Simulation summary

Crystal; System; Theory; Remark; Result
amorphous SiO2 with 4.1 OH per nm²; "bis(ethylcyclopentadienyl)ruthenium adsorbed on a full inhibitor layer of (diethylamino)trimethylsilane (bound by SiMe3(NEt2) + H* → SiC3H9* + C4H11N; 2.8 per nm²), less one molecule per cell,, 1.45 nm² cell"; r2SCAN+rVV10; "one patch of a glass that a learned potential made; the slab has a lower form"; "nearest-neighbour distance from the molecule's C to inhibitor H 2.55 angstrom; precursor Ru height above the top non-hydrogen atom of the undisturbed layer 1.2 angstrom; total Bader charge of the adsorbed molecule 0.01 e"
bare Ru(0001) slab; "tricarbonyl(trimethylenemethane)ruthenium adsorbed on a full inhibitor layer of HCOOH (bound by HCOOH → CHO2* + ½ H2; 7.6 per nm²), slab cell with a surface area of 1.57 nm²"; r2SCAN+rVV10; -; "nearest-neighbour distance from the molecule's C to inhibitor H 2.50 angstrom; precursor Ru height above the top non-hydrogen atom of the undisturbed layer 4.0 angstrom; total Bader charge of the adsorbed molecule 0.00 e"
bare TiN(100) surface; "Mo(C6H6)2 adsorbed on a full inhibitor layer of butanethiol (bound by BuSH → C4H9S* + ½ H2; 5.6 per nm²), slab cell with a surface area of 1.78 nm²"; r2SCAN+rVV10; "its electronic state is in doubt; the reference layer relaxed to a lower form"; "nearest-neighbour distance from the molecule's C to inhibitor H 2.92 angstrom; precursor Mo height above the top non-hydrogen atom of the undisturbed layer 4.8 angstrom; total Bader charge of the adsorbed molecule 0.13 e"
bare W(110) slab; "Mo(CO)6 adsorbed on a full inhibitor layer of ethanethiol (bound by EtSH → C2H5S* + ½ H2; 6.1 per nm²), less one molecule per cell,, slab cell with a surface area of 1.48 nm²"; r2SCAN+rVV10; -; "nearest-neighbour distance from the molecule's C to inhibitor H 2.67 angstrom; precursor Mo height above the top non-hydrogen atom of the undisturbed layer 2.2 angstrom; total Bader charge of the adsorbed molecule -0.12 e"